1. wurtzite AlAs (P63mc, no. 186), (11-20) face, 4.0 Å film: PBEsol mean distance to the nearest neighbour 2.402 Å, distance between the film's outermost nuclei 2.449 Å, shortest distance between two atoms 2.402 Å
2. monoclinic MnWO4 (P2/c, no. 13), (001) face, 5.0 Å film: PBEsol mean distance to the nearest neighbour 1.821 Å, distance between the film's outermost nuclei 4.272 Å, shortest distance between two atoms 1.787 Å
3. trigonal AuCuSn2 (P-3m1, no. 164), (11-20) face, 8.6 Å film: PBE mean distance to the nearest neighbour 2.700 Å, distance between the film's outermost nuclei 6.507 Å, shortest distance between two atoms 2.667 Å
4. monoclinic Al2Si2O7 (C2/c, no. 15), (001) face, 13.2 Å film: r2SCAN mean distance to the nearest neighbour 1.636 Å, distance between the film's outermost nuclei 11.55 Å, shortest distance between two atoms 1.587 Å
5. hexagonal VPBr (P63mc, no. 186), nanosheet, 1 layer: PBE+D3(BJ) mean distance to the nearest neighbour 2.430 Å, height between the outermost atoms 3.155 Å, lattice constant a 3.284 Å
6. Nb2WMo2 (C2/m), (100) surface, 13.0 Å film: PBEsol mean distance to the nearest neighbour 2.657 Å, distance between the film's outermost nuclei 11.41 Å, shortest distance between two atoms 2.578 Å
7. GeSi4C (P3m1), (11-20) surface, 7.2 Å film: PBEsol mean distance to the nearest neighbour 2.140 Å, distance between the film's outermost nuclei 6.600 Å, shortest distance between two atoms 1.867 Å
8. rhombohedral SiTiN2 (R-3m, no. 166), (11-20) face, 4.2 Å film: PBE mean distance to the nearest neighbour 1.978 Å, distance between the film's outermost nuclei 2.746 Å, shortest distance between two atoms 1.929 Å
9. orthorhombic InGa2P3 (Cmc21, no. 36), (110) face, 3.9 Å film: r2SCAN mean distance to the nearest neighbour 2.318 Å, distance between the film's outermost nuclei 3.122 Å, shortest distance between two atoms 2.281 Å
10. orthorhombic W2MoSi6 (C222, no. 21), (001) face, 13.2 Å film: PBEsol mean distance to the nearest neighbour 2.497 Å, distance between the film's outermost nuclei 11.10 Å, shortest distance between two atoms 2.430 Å
11. PbSiGe2 (P3m1), (11-20) surface, 10.6 Å film: PBE mean distance to the nearest neighbour 2.513 Å, distance between the film's outermost nuclei 9.683 Å, shortest distance between two atoms 2.335 Å
12. PtCdPb, (110) film, about 9 Å thick, with Hg for the outermost Cd: PBEsol mean distance to the nearest neighbour 2.768 Å, height between the outermost atoms 7.137 Å, distance from a replaced site to the nearest atom of the rest of the film 2.809 Å
13. ZnSiP2 (R3m), (11-20) surface, 3.8 Å film: PBEsol mean distance to the nearest neighbour 2.196 Å, distance between the film's outermost nuclei 2.714 Å, shortest distance between two atoms 2.157 Å
14. D019 Mg3Sn, (0001) face, 10.4 Å film: PBEsol mean distance to the nearest neighbour 3.094 Å, distance between the film's outermost nuclei 7.814 Å, shortest distance between two atoms 3.083 Å
15. orthorhombic MnRuP2 (Pmc21, no. 26), (010) face, 6.1 Å film: PBE mean distance to the nearest neighbour 2.238 Å, distance between the film's outermost nuclei 5.036 Å, shortest distance between two atoms 2.222 Å
16. A-type Y2O3 (P-3m1), (11-20) surface, 5.5 Å film: PBE mean distance to the nearest neighbour 2.187 Å, distance between the film's outermost nuclei 3.937 Å, shortest distance between two atoms 2.098 Å